Simulation summary

1. clean iridium (111) surface, ordered monolayer of the sulfonic acid C12H26O3S (R-SO3H → RSO3* + ½ H2, R = dodecyl), grafting density 4.49 molecules/nm², 2 per simulation cell: rev-vdW-DF2 tail gauche bond count 0 per cell, mean molecule–substrate bond count 2.5 per molecule, average length of the bonds between the molecule's oxygen and surface iridium 2.23 Å
2. OH/H-terminated Si(100)-(2×1) (one of each per dimer, all OH on the same side of the dimer row), reaction O-H* + O-Zr(C5H5)(NMe2)2* → (O)2Zr(C5H5)(NMe2)* + HNMe2 (later ligand exchange; following O-H* + ZrCp(NMe2)3 → O-Zr(C5H5)(NMe2)2* + HNMe2; the grafted Zr is bonded to one O of the surface), A_cell = 1.18 nm²: RPBE//r2SCAN+rVV10 (remark: r2SCAN+rVV10 missed its lab check on barriers; may be largely strain) barrier height ΔE‡ 0.32 eV, reverse activation energy relative to the adsorbed products 0.63 eV, overall ΔE‡ including the desorption step (greatest rise from any state to any that follows it) 0.32 eV
3. a-ZrO2 on a-Al2O3, Zr atom (bonded to 6 O at 1.94 to 2.49 Å; 2.6 Å from the defect's centre; 0.5 Å into the amorphous ZrO2 from the interface) at an O vacancy (charge +2; 2.0 Å into the amorphous Al2O3 from the interface) in a stack: HSE06 ΔSCF (remark: atoms' shifts narrowly missed their lab check; one small model of the interface; includes a wider rearrangement of the stack) XPS binding-energy shift of Zr 3d from the same atom's defect-free value 0.43 eV
4. bare, unpassivated (001) surface of the C54 polymorph of TiSi2, N atom (bonded to 2 C and Ta; N-C 1.43 to 1.45 Å, N-Ta 2.04 Å; one of 4 alike) of intact adsorbed Ta(NMe2)5, surface coverage 0.64 nm⁻²: r2SCAN ΔSCF on r2SCAN+rVV10 geometries (remark: not checked against measurements; the thin slab distorts; the surface is metastable, as it has a lower form; at best metastable, as a reacted form is lower) initial-state part of the N 1s shift (relative to N bonded to 2 C and Ta in gaseous Ta(NMe2)5, a mean over 4 such atoms, after adding the adsorbate-free surface's work function) 0.98 eV
5. quartz (SiO2) in P3_221, C–P defect pair (CO–PSi), spin magnetic moments of 2 and 1 μB in charge states +1 and 0, respectively: HISS mass-weighted lattice relaxation ΔQ between the +1 and 0 charge states 1.80 amu^½ Å, maximum atomic displacement between charge states +1 and 0 0.22 Å
6. tetragonal HfO2:Sr,Nb (P42/nmc, 6.25% Sr and 12.5% Nb relative to all cations), zero pressure, one Hf26Nb4Sr2O64 SQS: r2SCAN+rVV10 (remark: not checked against measurements; the tetragonal cell is distorted, and is tetragonal only on average) shortest edge length of the pseudo-cubic unit cell 5.067 Å, middle pseudocubic lattice parameter 5.092 Å, largest pseudocubic lattice parameter 5.290 Å
7. gaseous LaH(iPr)2, name: hydridodiisopropyllanthanum: binary-encounter-Bethe (BEB) theory on G0W0 levels//ωB97X-D3(BJ) (remark: not checked against measurements) maximum total electron-impact ionization cross section 26.4 Å², peak position of the electron-impact ionization cross section 66 eV
8. amorphous gallium zinc oxide with an atomic Ga:Zn ratio of 5:1, H atom (neighbours Zn at 1.74 Å (which has 4 O), Ga at 2.03 Å (3 O); nearest O at 2.48 and 2.61 Å; H at 1.82 Å) with the most spin in its sphere at an O vacancy holding two H (charge +1; as two H on metals; the missing O was bonded to 2 Ga and 1 Zn; nearest metals Ga at 1.8 Å, Ga at 2.2 Å, Zn at 2.3 Å, Ga at 2.9 Å and Ga at 3.2 Å): r²SCAN (remark: a learned potential made the glass; the structure isn't a minimum in HSE06; this form is never the stable one in HSE06) atomic s spin population ρ_s in the PAW sphere 0.246 electrons
9. pristine CoSi2(111) terminated by a complete Si–Co–Si triple layer, surface Co atom (bonded to 7 Si, and to C of the adsorbate; 0.5 Å below the adsorbate-free surface's top heavy atom) beside intact adsorbed Co2(CO)8, surface coverage 0.91 nm⁻²: PBEsol ΔSCF on r2SCAN+rVV10 geometries (remark: its lab check passed, but had no case like this; its calibration, in a metal, may not carry over; at best metastable, as a reacted form is lower) Co 2p3/2 BE (vs. E_F, one-point calibration to experiment) 778.88 eV
10. a-TeO2, reaction Te-O + NH3 → Te-NH2 + H-O of one molecule with one Te-O bond, one bond chosen as representative, 2.03 Å long, coordination 4 O at the attacked Te and 2 Te at the leaving O, angle at that O 123°: r2SCAN+rVV10 (remark: barely checked against measurements; a learned potential made the glass; other bonds change too; probably about 0.2 eV too low, to judge by coupled cluster on molecules; includes the molecule's move from another atom, where it may react more easily; the attacked bond doesn't fully break) barrier height from the molecule's lowest-energy configuration adjacent to the bond 2.39 eV
11. gaseous BBr3(NHMe2), name: tribromo(dimethylamine)boron: ωB97X-D3(BJ) ZPE 2.844 eV
12. amorphous Ga2O3, Ga atom (bonded to 4 O; 2.46 Å from the defect) at an O vacancy holding two H (charge 0; as two H on metals; the missing O was bonded to 3 Ga; nearest metals Ga at 1.6 Å, Ga at 2.0 Å, Ga at 2.1 Å, Ga at 3.0 Å and Ga at 3.6 Å): HSE06 on r2SCAN geometries (remark: such values missed their lab check; a learned potential made the glass) ⁷¹Ga quadrupole coupling constant (C_Q) -12.7 MHz